Calculated properties

Within LAK, Mn2P (P-62m) (spins ferromagnetic) is found to have a density of states within about 0.2 eV of the Fermi level of 0.674 states/eV per atom, a spin polarisation near the Fermi level of -71.21 % and a largest spin moment on one atom of 3.163 μB. In the lab, Mn2P (hexagonal, P-62m) shows an ordered moment of 1.68 μB (for Mn, 4.2 K, Mn II site). TiNbCAl (R3m, rhombohedral) was studied in PET-MAD-S 1.6 (machine-learned potential), where its lowest optical phonon at the zone centre (negative if imaginary) equals 194.6 cm⁻¹.